First-principles data

formula	space group	functional	number of electrons in occupied 5p states per Cs atom	cesium 5p band centre (filled states only, valence band top at zero) [eV]	number of electrons in occupied 3p states per Si atom	silicon 3p band centre (filled states only, valence band top at zero) [eV]	number of electrons in occupied 2p states per F atom	fluorine 2p band centre (filled states only, valence band top at zero) [eV]
orthorhombic CsSiF5	Imm2, No. 44	DFT-r2SCAN	6.0	-4.04	0.6	-3.75	5.7	-2.02